Calculated properties

[r²SCAN+rVV10] a-SiCN:H with 39 at.% H (modeled as Si36N22C28H54), reaction Si-H + HF → Si-F + H2 of one molecule with one Si-H bond, a single 1.47 Å bond taken as typical, Si under attack has 1 Si–H and 3 Si–N bonds, leaving H is bonded to 1 Si (remark: the glass is a bond-switching model): zero-point energy correction to the pre-reaction complex energy (relative to the free gas and the empty glass) = 0.07 eV, ZPE of the transition state minus that of the free gas and the empty glass = -0.02 eV, zero-point energy correction to the energy of reaction (from the gas-phase molecule and the empty glass, with the by-product released as free gas) = -0.15 eV
[r²SCAN+rVV10] hydrogenated amorphous silicon carbide (a-SiC:H, 42 at.% H, Si40C44H60 cell), reaction Si-CH3 + NH3 → Si-NH2 + CH4 of one molecule with one Si-CH3 bond, at one 1.86 Å bond picked for a low product, with the attacked Si bonded to 4 C, and the leaving C to 3 H and 1 Si at angles of 107°, 113° and 114° to the bond (remark: the glass is a bond-switching model): zero-point energy correction to the pre-reaction complex energy (relative to the free gas and the empty glass) = 0.12 eV, ZPE of the transition state minus that of the free gas and the empty glass = 0.04 eV, zero-point energy correction to the energy of reaction (from the gas-phase molecule and the empty glass, with the by-product released as free gas) = -0.01 eV